DFT results

formula & space group & system & functional & remark & result \\
\hline
TlPS3 & Immm & (110) surface, 5.1 Å film & PET-OMAD-S (machine-learned potential) & - & surface energy σ 0.1 J/m2 \\
(11$\bar{2}$0)-oriented B$_4$PAsSb$_2$ surface & R3m, no. 160 & film thickness 3.5 Å & r2SCAN meta-GGA & - & mean NN distance 1.985 angstrom; film thickness measured between the outermost atomic centers 2.426 angstrom; shortest interatomic distance d$_{min}$ 1.834 angstrom \\
lithium silver carbide LiAgC$_2$ & P$\bar{6}$m2, no. 187 & (11$\bar{2}$0)-oriented surface, film thickness 3.8 Å & HSE06 hybrid DFT & - & theoretical bandgap energy 3.9 eV \\
AuCu$_2$Zn intermetallic & P4/mmm, no. 123 & Ga$_{\mathrm{Zn}}$, sublattice concentration 1/8 & DFT (PBEsol) & - & substitution energy E$_{sub}$ 0.0 eV \\
KInBr3 & P-3 & Sr substituting for K (9-fold site), 1 in 8 & PET-OMat-S+D3(BJ) (machine-learned potential) & - & substitution energy E$_{sub}$ -1.5 eV \\
gallium aluminum antimonide Ga$_5$Al$_3$Sb$_8$ & Cm, no. 8 & Si$_{\mathrm{Al}}$ (site 2 of 3), sublattice concentration 1/6 & WC & doubtful: it includes the strain energy of another functional's geometry & substitution energy E$_{sub}$ 1.2 eV \\
(010)-oriented TeO$_2$ surface & Fdd2, no. 43 & film thickness 7.9 Å & HSE06 hybrid DFT & - & mean NN distance 1.851 angstrom; film thickness measured between the outermost atomic centers 5.683 angstrom; shortest interatomic distance d$_{min}$ 1.790 angstrom \\
CdHg4Se2S3 & C2 & - & HSE06 hybrid DFT & doubtful: it includes the strain energy of another functional's geometry & alloy formation enthalpy from the I$\bar{4}$ parent compounds CdHg$_4$Se$_5$ and CdHg$_4$S$_5$ 4.814 meV/atom \\
NiAs-type TiS & - & Se$_{\mathrm{S}}$, Se doping level: 6.25% & HSE06 hybrid DFT & - & near-Fermi-level density of states (DOS, window half-width ≈ 0.4 eV) 0.369 states/eV per atom \\
L12 VCo$_3$ & - & Nb$_{\mathrm{Co}}$, Nb doping level: 16.7% & DFT (PBEsol) & - & near-Fermi-level density of states (DOS, window half-width ≈ 0.4 eV) 1.014 states/eV per atom \\
Y4ZnAl3 & P4/mmm & (110) surface, 7.5 Å film & HSEsol & - & theoretical bandgap energy 0.0 eV \\
T′-La2CuO4 & I4/mmm & Nb substituting for La, 1 in 10 & HSE06 hybrid DFT & - & substitution energy E$_{sub}$ 0.0 eV \\
TiCo$_3$Al$_2$ intermetallic & Cmmm, no. 65 & (010)-oriented surface, film thickness 6.1 Å & BEEF-vdW & - & near-Fermi-level density of states (DOS, window half-width ≈ 0.2 eV) 0.836 states/eV per atom; maximum site-projected spin moment 0.000 Bohr magnetons \\
IrTe$_6$I$_3$ & R$\bar{3}$c, no. 167 & Fe$_{\mathrm{Ir}}$, sublattice concentration 1/4 & DFT (PBEsol) & doubtful & theoretical widest band gap in the vicinity of the Fermi level 0.396 eV \\
TaRu2 & I41/amd & (101) surface, 7.6 Å film & r2SCAN+SOC & doubtful: it includes the strain energy of another functional's geometry & surface energy σ 3.1 J/m2 \\
MgLaSn intermetallic & I4/mmm, no. 139 & - & PET-OMat-S (machine-learned potential) & - & formation energy per atom -0.6 eV/atom \\
PtAu$_3$ intermetallic & R$\bar{3}$m, no. 166 & (11$\bar{2}$0)-oriented surface, film thickness 8.5 Å & DFT-LDA & doubtful & near-Fermi-level density of states (DOS, window half-width ≈ 0.2 eV) 0.465 states/eV per atom \\
In3Al2N2P3 & R3m & (11-20) surface, 7.6 Å film & DFT (PBEsol) & - & theoretical bandgap energy 0.9 eV \\
BaAu$_2$InSn intermetallic & I$\bar{4}$m2, no. 119 & (100)-oriented surface, film thickness 6.9 Å & HSEsol & - & electron work function 3.6 eV \\
V$_7$Ni intermetallic & Im$\bar{3}$m, no. 229 & - & DFT-LDA & - & near-Fermi-level density of states (DOS, window half-width ≈ 0.4 eV) 1.382 states/eV per atom \\
Co$_2$Ga$_3$ intermetallic & P$\bar{3}$m1, no. 164 & - & HSE12s & - & bulk modulus B 163 GPa \\
Cu$_2$As$_2$ClF$_9$ & P1, no. 1 & two dopants in close proximity & HSE06+D3(BJ) & not the ground state & theoretical electronic gap between occupied and empty levels 3.952 eV; total spin magnetic moment of the cell 4 Bohr magnetons; maximum site-projected spin moment 0.845 Bohr magnetons \\
manganese silicide MnSi$_2$ & I4/mmm, no. 139 & (001)-oriented surface, film thickness 14.6 Å & HISS & - & near-Fermi-level density of states (DOS, window half-width ≈ 0.2 eV) 0.208 states/eV per atom; spin polarization around the Fermi energy -14.84 %; maximum site-projected spin moment 2.990 Bohr magnetons \\
Hf$_4$RhCu intermetallic & P4/mmm, no. 123 & (110)-oriented surface, film thickness 9.0 Å & WC & - & electron work function 3.6 eV \\